Computed values

crystal & symmetry & system & functional & remark & step line tension ratio to the close-packed steps (alternately A and B) & step formation energy β per unit length extrapolated to infinite terrace width from 2.5–6.1 Å wide terraces [meV/Å] \\
\hline
hexagonal Co & P63/mmc & open step along [1-100] on the (0001) surface, single-layer height, without reconstruction & RPBE on rescaled PBEsol geometries & the same calculation in r2SCAN+rVV10 missed its lab check & 1.10 & 169.1 \\